DFT results

Compound & Case & Functional & Remark & Result \\
\hline
vacuum-separated ZrO$_{2}$ (001) slab containing 6 cation layers and constructed from the monoclinic structure (space group P21/c) & replacement of 3 O by 2 N at an areal density of 1 per 27 Å² on each face & PBEsol on r²SCAN+rVV10 geometries & not checked against measurements & surface energy (mean of both faces, relative to the crystal and free NH3 and H2O at 0 K) 4.45 J m⁻²; relative energy (references: monoclinic P21/c bulk, free NH$_{3}$ and free H$_{2}$O, 0 K) 1243.5 meV per cation; ΔE$_{rxn}$ for the bare film reacting with NH$_{3}$ to release H$_{2}$O, per 3 O exchanged for 2 N (negative = exothermic) 4.869 eV; magnitude of the vacuum-level offset between the two faces 0.00 eV \\
a free-standing (100) film of 6 cation layers cut from antipolar orthorhombic (Pbca) HfO2 & indexed on a 10.0 × 5.2 × 5.0 Å cell, with 1 × (O replaced by 2 F) on each face per 26 Å² cell & LDA on r²SCAN+rVV10 geometries & not checked against measurements & surface energy (mean of both faces, relative to the crystal and free HF and H2O at 0 K) 0.55 J m⁻²; relative energy (references: monoclinic P21/c bulk, free HF and free H$_{2}$O, 0 K) 178.9 meV per cation; parent bulk phase energy with the monoclinic (P21/c) bulk set to zero 28.9 meV per cation; total-energy change per oxygen atom of the bare film replaced by 2 F, with uptake of HF and release of H$_{2}$O (exothermic if negative) -2.658 eV; magnitude of the vacuum-level offset between the two faces 0.00 eV \\
Pca2_1 Hf$_{0.5}$Zr$_{0.5}$O$_{2}$ (010) slab in vacuum (7 cation layers) & P ∥ c, alternating Hf/Zr planes, unpassivated & r²SCAN+rVV10 & not checked against measurements & surface energy (mean of both faces) 2.31 J m⁻²; E$_{rel}$ (reference: bulk monoclinic P21/c) 585.5 meV per cation; parent bulk phase energy with the monoclinic (P21/c) bulk set to zero 38.7 meV per cation; magnitude of the vacuum-level offset between the two faces 0.08 eV \\